DFT results

RuO2 [P42/mnm, #136] (rutile-type structure, uniaxial tension along [100], other stresses relaxed) was studied in r²SCAN (remark: run without spin, though a magnetic state lies lower at the highest stress; past the first instability in r2SCAN), where its shortest Ru–O bond length at peak stress among bonds present in the unstrained crystal equals 1.98 Å and its d_max(Ru–O) at peak stress over pairs that are neighbors at zero strain equals 2.16 Å.

a t-HfO2 (101) slab in vacuum (P42/nmc, 6 cation layers) (indexed on a 3.6 × 3.6 × 5.2 Å cell, with 2 H2O taken up on each face, doped with 2 Gd for Hf and 1 O vacancy per 45 Å² cell, dopants in the second cation layer at the face with the lower vacuum level before doping) was studied in LDA on r2SCAN+rVV10 geometries (remark: not checked against measurements), where its ΔE_sol (host + bixbyite Gd2O3 → doped host + monoclinic HfO2) equals -0.481 eV per Gd.

Within rev-vdW-DF2, CH2 adsorbed on Al-terminated NiAl(100) is found to have a q_ads (Bader) of -1.38 e, a work-function difference between the surface with and without the adsorbate, one adsorbate per 1.0 nm² of 0.06 eV and a highest harmonic vibrational frequency of the adsorbate of 2999 cm-1.

Within r2SCAN+rVV10, a 6-atom Cu cluster on the bare IrO2(110) surface (most stable 3D or vertical isomer) (remark: the program warned about an electronic state; the thin slab distorts) is found to have a shortest Cu-Cu distance in the cluster of 2.33 Å, a shortest bond length to surface O of 1.91 Å, an overall charge state of the cluster from Bader charge analysis of 1.89 e, a net Hirshfeld spin moment of the cluster of 0.0 Bohr magnetons and a cluster/support interaction energy with the isolated cluster kept at its adsorbed geometry (positive for attraction) of 11.78 eV.